Ca2GaNbO6 (I4/m)
functional: MACE-MPA-0 (machine-learned potential)
formation energy from the elements: -2.78 eV/atom

Hg2Cd2S3Te (Cm, monoclinic)
functional: TM
remark: doubtful: it includes the strain energy of another functional's geometry
formation energy from the elements: -0.28 eV/atom

TaW3Se5Te3 (P3m1, trigonal)
functional: r2SCAN+rVV10
formation energy from the elements: -0.27 eV/atom

Nb-W-Cu-Al compound NbWCu2Al4 (C2, monoclinic)
functional: PET-OMAD-S (machine-learned potential)
formation energy from the elements: -0.12 eV/atom